C1 Cl2 La2 in P-3m1
functional: HSE06+D3(BJ)
computed smallest direct gap: 1.168 eV
hole mass (harmonic mean over directions): 2.093 m_e

cadmium zirconium fluoride (CdZrF6) in P-31c
functional: WC
computed smallest direct gap: 5.999 eV